First-principles data

crystal  symmetry  case  theory  remark  axial ⁴⁷Ti hyperfine coupling b (A∥ = a + 2b) [MHz]
MgO  Fm-3m, No. 225  complex of substitutional scandium on the magnesium site and substitutional titanium on the magnesium site, charge +1, spin 1, about C2v symmetry, nucleus: Ti with 6 O at 2.13 to 2.16 Å, part of the defect and with the most spin  DFT-HSE06  transition-metal guests' couplings missed their lab check; the orbital term is left out, and may be large  -5.86
rutile (TiO2)  -  complex of substitutional aluminum on the titanium site and hydrogen at an interstitial site, charge -1, spin 1/2, about C1 symmetry, nucleus: Ti with 6 O at 1.87 to 2.05 Å, 2.89 Å from the atom with the most spin  PBEsol on HSE06 geometries  hardly checked against measurements for such a metal; the orbital term is left out, and may be large  -1.38
monoclinic HfO2  P21/c  N on O's site next to Ti on Hf's site, charge +2, spin 1/2, on the O site with 3 Hf at a mean 2.08 Å, about C1 symmetry, nucleus: Ti with 6 O at 1.92 to 2.26 Å and 1 N at 2.01 Å, part of the defect, 2.01 Å from the atom with the most spin  PBEsol on HSE06 geometries  transition-metal guests' couplings missed their lab check; the orbital term is left out, and may be large  -0.44
2H-AlN  -  complex of substitutional oxygen on the nitrogen site and substitutional titanium on the aluminum site, charge 0, spin 1, about Cs symmetry, nucleus: Ti with 3 N at 2.06 to 2.14 Å and 1 O at 2.16 Å, part of the defect and with the most spin  DFT-HSE06  transition-metal guests' couplings missed their lab check; the orbital term is left out, and may be large  -2.69